compound  symmetry  case  functional  remark  total energy relative to the ferromagnetically initialized calculation [meV per Mn atom]
SrMn2BiO6  I4mm, tetragonal  ferromagnetic (101) planes stacked antiferromagnetically  r2SCAN meta-GGA  doubtful: it includes the strain energy of another functional's geometry  207.0
manganese tungsten oxide  P2/c, monoclinic  nonmagnetic calculation  DFT (PBEsol)  -  1002
LiMn2Te4  Fd-3m, cubic  ferromagnetic (001) planes stacked antiferromagnetically  r2SCAN meta-GGA  doubtful: it includes the strain energy of another functional's geometry  56.58
Mn3InC  Pm-3m, cubic  nonmagnetic calculation  r2SCAN meta-GGA  doubtful: it includes the strain energy of another functional's geometry  629.9
Na5MnO5  C2/c  no spin  DFT (PBEsol)  -  808.5
CsMn2P2  I4/mmm, tetragonal  ferromagnetic (100) planes stacked antiferromagnetically  r2SCAN meta-GGA  doubtful: it includes the strain energy of another functional's geometry  -137.5
ScMn6Sn6  P6/mmm  spins alternating (10-11) planes  r2SCAN meta-GGA  doubtful: it includes the strain energy of another functional's geometry  84.22
Mn2HgTe3  I-4m2, tetragonal  ferromagnetic (110) planes stacked antiferromagnetically  DFT (PBE)  doubtful: it includes the strain energy of another functional's geometry  -129.8